DFT results

Q: What does r2SCAN meta-GGA give for a Si dangling bond (backed by three Si) near the interface of SiO2 on Si(001) (0.7 Å into the Si from interface 2, total charge +1, reaction: Si-H → bare Si + H in a nearby bond) (remark: one path at one site in one model; the products have a lower arrangement; the same calculation in HSE06 missed its lab check)?
A: The relative energy of the final state, referenced to the neutral passivated site and a Si VBM hole is 1.99 eV.